Calculated properties

orthorhombic Co₄Fe₉Mn₃ in Pmmm, #47, -1.5% uniaxial strain along [001] by SevenNet-l3i5 (machine-learned potential) → energy relative to the unstrained cell 0.339 meV/atom, uniaxial stress, positive in tension -0.674 GPa
hexagonal AlTi in P6̄m2, #187, +1% biaxial strain in the (0001) plane by MEAM (force field) → energy relative to the unstrained cell 1.700 meV/atom, mean in-plane stress, positive in tension 1.612 GPa
Mg4ZrTiO8 in C2/m, +1.5% uniaxial strain along [001] by rigid-ion Morse (force field) → energy relative to the unstrained cell 1.914 meV/atom, uniaxial stress, positive in tension 3.510 GPa
rhombohedral BaO₃Ti, -1% uniaxial strain along [0001] by MACE-MPA-0 (machine-learned potential) → energy relative to the unstrained cell 0.902 meV/atom, uniaxial stress, positive in tension -2.183 GPa
TiSO5 in Pnma, +1.5% shear strain between [100] and [001] by PBE → energy relative to the unstrained cell 0.244 meV/atom, shear stress 0.416 GPa
B2 AlRu in Pm3̄m, #221, -3% uniaxial strain along [001] by PET-OMAD-S (machine-learned potential) → energy relative to the unstrained cell 7.610 meV/atom, uniaxial stress, positive in tension -6.400 GPa
orthorhombic Al₂O₆PbZr in Imm2, #44, -1.5% biaxial strain in the (010) plane by PBEsol → energy relative to the unstrained cell 4.875 meV/atom, mean in-plane stress, positive in tension -4.966 GPa
MgZn4O5 in R-3m, +1.12% shear strain between [0001] and [11-20] by rigid-ion Morse (force field) → energy relative to the unstrained cell 0.380 meV/atom, shear stress 1.188 GPa
rhombohedral GeSi₁₂Sn in R3m, #160, -1.5% biaxial strain in the (0001) plane by GFN1-xTB (tight binding) → energy relative to the unstrained cell 5.168 meV/atom, mean in-plane stress, positive in tension -2.424 GPa
double perovskite Ba₂NbO₆Sc in Fm3̄m, #225, -1.6% biaxial strain in the (001) plane by PET-OMat-S+D3(BJ) (machine-learned potential) → energy relative to the unstrained cell 7.430 meV/atom, mean in-plane stress, positive in tension -5.413 GPa
orthorhombic Ge₅Si₃ in Pmm2, #25, -0.75% uniaxial strain along [100] by MACE-MPA-0 (machine-learned potential) → energy relative to the unstrained cell 0.447 meV/atom, uniaxial stress, positive in tension -0.869 GPa
SnCO4 in I-4, +2.4% biaxial strain in the (001) plane, other dimensions held by PET-OMAD-S (machine-learned potential) → energy relative to the unstrained cell 3.981 meV/atom, mean in-plane stress, positive in tension 2.107 GPa
tetragonal BaO₆SrTi₂ in P4/mmm, #123, +2% uniaxial strain along [110] by rigid-ion Morse (force field) → energy relative to the unstrained cell 2.094 meV/atom, uniaxial stress, positive in tension 2.642 GPa
Sn in Fm-3m, +2.4% uniaxial strain along [111] by PBEsol (remark: doubtful: the k-mesh, or the interpolation on it, may be too coarse) → energy relative to the unstrained cell -2.010 meV/atom, uniaxial stress, positive in tension 0.061 GPa
Mg2AgSn2 in I41/amd, +2.25% biaxial strain in the (100) plane, other dimensions held by SevenNet-l3i5 (machine-learned potential) → energy relative to the unstrained cell 6.917 meV/atom, mean in-plane stress, positive in tension 1.934 GPa
orthorhombic Ge₃Si₅ in Pmm2, #25, +4.5% biaxial strain in the (001) plane by GFN1-xTB (tight binding) → energy relative to the unstrained cell 31.06 meV/atom, mean in-plane stress, positive in tension 4.552 GPa
tetragonal Al₂GaN₄Sc in P4mm, #99, -2% uniaxial strain along [100] by PET-OMat-S (machine-learned potential) → energy relative to the unstrained cell 5.077 meV/atom, uniaxial stress, positive in tension -8.502 GPa
tetragonal Al₂B₃Sb₅ in I4̄m2, #119, +1% biaxial strain in the (001) plane, other dimensions held by CHGNet 0.3.0 (machine-learned potential) (remark: doubtful: it relaxed to a cell whose proportions differ from the given one's by over 8%) → energy relative to the unstrained cell 3.049 meV/atom, mean in-plane stress, positive in tension 2.063 GPa
MnRu2Al in I4/mmm, -2% biaxial strain in the (001) plane by PET-OMat-S (machine-learned potential) → energy relative to the unstrained cell 10.60 meV/atom, mean in-plane stress, positive in tension -6.557 GPa
TaNbW2S8 in P1, -3% biaxial strain in the (100) plane by r2SCAN+D3(BJ) → energy relative to the unstrained cell 32.22 meV/atom, mean in-plane stress, positive in tension -9.372 GPa
alpha-O₅V₂ in Pmmn, #59, +1% biaxial strain in the (100) plane, other dimensions held by PET-OMat-S (machine-learned potential) (remark: doubtful: it relaxed to a cell whose proportions differ from the given one's by over 8%) → energy relative to the unstrained cell 0.919 meV/atom, mean in-plane stress, positive in tension 1.024 GPa
NiCu4 in C2/m, -1.5% biaxial strain in the (001) plane by PET-OMAD-S (machine-learned potential) → energy relative to the unstrained cell 3.199 meV/atom, mean in-plane stress, positive in tension -3.209 GPa
rhombohedral Ge₃Si₁₂Sn in R3m, #160, +0.75% biaxial strain in the (0001) plane by r2SCAN → energy relative to the unstrained cell 1.486 meV/atom, mean in-plane stress, positive in tension 1.528 GPa
cubic O₃SrTi in Pm3̄m, #221, +1.6% uniaxial strain along [111] by PET-OMAD-S (machine-learned potential) → energy relative to the unstrained cell 2.501 meV/atom, uniaxial stress, positive in tension 4.235 GPa